First-principles data

Bi3SbTe6 in R-3m, point defect Mo_i, alloy with ordered site occupancies
functional: HSE06
nearest-neighbor Mo-Te distance (charge state +3): 2.82 Å
nearest-neighbor Mo-Sb distance (charge state +2): 2.75 Å
nearest-neighbor Mo-Sb distance (charge state +1): 2.74 Å
nearest-neighbor Mo-Sb distance (charge state 0): 2.62 Å